First-principles data

Calculations on V_C–Ti_Si in 4H-SiC (space group #186) (energetically preferred configuration in each charge state) with HSE06 (remark: the spin is unsure; not checked against measurements) yield a thermodynamic transition level ε(+1/0) relative to the valence band maximum at a hydrostatic volumetric strain of -1.5% of 1.311 eV, a thermodynamic transition level ε(+1/0) relative to the valence band maximum at a hydrostatic volumetric strain of +1.5% of 1.335 eV, a (+1/0) charge transition level above the VBM at -2% biaxial strain in the (001) plane of 1.051 eV, a (+1/0) charge transition level above the VBM at +2% biaxial strain in the (001) plane of 1.430 eV, an ε(+1/0) − E_VBM for the lowest-energy orientation under [100] uniaxial stress at -1% strain of 1.197 eV and an ε(+1/0) − E_VBM for the lowest-energy orientation under [100] uniaxial stress at +1% strain of 1.315 eV.